DFT results

| formula | symmetry | case | functional | remark | substitutional energy [eV] |
|---|---|---|---|---|---|
| γ-HMnO2 | - | N on the O site (3-fold site), 1 in 16 | r2SCAN+rVV10 | doubtful: it includes the strain energy of another functional's geometry | 3.17 |
| SrAl4 | I4/mmm, No. 139 | Ba on the Sr site, 1 in 5 | r2SCAN | - | -0.06 |
| ordered Ge0.5Si0.5O2 | Cmmm, No. 65 | N on the O site (next to 2 Ge and 1 Si), 1 in 16 | PBE+D3(BJ) | doubtful: it includes the strain energy of another functional's geometry | 4.30 |
| IrPtO4 | Cmmm | Cl substituting for O (next to 1 Ir and 2 Pt), 1 in 16 | PBEsol | - | 2.97 |